HISS run on carbon at an interstitial site near the interface of nitrided SiO2 with the polar basal faces of 4H-SiC, 1.8 Å into the amorphous SiO2 from interface 1, the Si face, (0001), of 4H-SiC against nitrided SiO2, bonded to 1 C + 1 H at charge +2, bonded to 1 C + 2 Si at charge -2 (remark: one site in one model; shallow levels aren't counted; its rebonding leaves an atom further out short of a bond; the defect moves or rebonds away from this site) finished: favored charge state with the Fermi energy at the 4H-SiC VBM = 2 e, q at E_F = E_CBM (4H-SiC) = 0.00 e